MnRu2Zn (R-3m) by GGA-PBEsol => formation energy 0.05 eV/atom
MoAu$_{2}$ (Immm) by r2SCAN+D3(BJ) => formation energy 0.36 eV/atom
Mg$_{2}$BeHg$_{9}$S$_{6}$Te$_{6}$ (Cm) by LDA (remark: doubtful: it includes the strain energy of another functional's geometry) => formation energy -0.32 eV/atom
Nb$_{2}$CoAl$_{4}$ (Cm) by r2SCAN+rVV10 (remark: doubtful: it includes the strain energy of another functional's geometry) => formation energy -0.26 eV/atom
Hf$_{2}$PdNiSi$_{4}$ (Pm) by LAK (remark: doubtful: it includes the strain energy of another functional's geometry) => formation energy -0.26 eV/atom
Sc$_{3}$Pd$_{2}$Al$_{4}$ (P$\bar{6}$) by rev-vdW-DF2 => formation energy -0.76 eV/atom
PbCd$_{2}$Te$_{3}$ (C2/c) by r²SCAN => formation energy -0.43 eV/atom
BaSrCo$_{2}$O$_{6}$ (P$\bar{6}$m2) by revTPSS (remark: doubtful: it includes the strain energy of another functional's geometry) => formation energy -1.85 eV/atom
TiV$_{3}$In$_{2}$B$_{2}$ (P3m1) by r²SCAN => formation energy -0.34 eV/atom
Sc$_{2}$TiN$_{3}$ (Cmmm) by WC (remark: doubtful: it includes the strain energy of another functional's geometry) => formation energy -2.28 eV/atom
MgBeZn$_{2}$Se$_{4}$ (Ama2) by r²SCAN => formation energy -1.00 eV/atom
Ni$_{7}$Cu$_{3}$ (C2/m) by MACE-MPA-0 (machine-learned potential) => formation energy 0.04 eV/atom